Simulation summary

r²SCAN run on Au₅Co (Cmmm, orthorhombic), spin-restricted finished: atomic volume = 16.4 Å3/atom
GGA-PBEsol run on Zr₄PtIn₂Ga (P4mm, tetragonal) finished: atomic volume = 19.6 Å3/atom